Calculated properties

ordered InBr₀.₅Cl₀.₅ (P4/mmm), 1/1 SL | GGA-PBEsol (remark: doubtful) | average electronic part of the relative permittivity 6.839 | directionally averaged long-wavelength refractive index 2.615
LaYAl₂O₆ (P4/mmm), 1/1 SL | GGA-PBEsol | average electronic part of the relative permittivity 4.772 | strong optical absorption onset E_onset at 10 μm⁻¹ 4.626 eV | reflectivity at 589 nm 15.03 % | optical constant n at 589 nm 2.266 | k at 589 nm 0.000 | optical constant n at 193 nm 2.688
Sc2AlGaN4 (Pm), 1 + 1 superlattice | GGA-PBEsol | average electronic part of the relative permittivity 6.205 | strong optical absorption onset E_onset at 10 μm⁻¹ 3.700 eV | reflectivity at 589 nm 21.28 % | optical constant n at 589 nm 2.712 | k at 589 nm 0.000 | optical constant n at 193 nm 2.243
Be₈CoIrAl₂ (P4̄m2), 1/1 SL | GGA-PBEsol (remark: doubtful) | average electronic part of the relative permittivity 22.20 | directionally averaged long-wavelength refractive index 4.712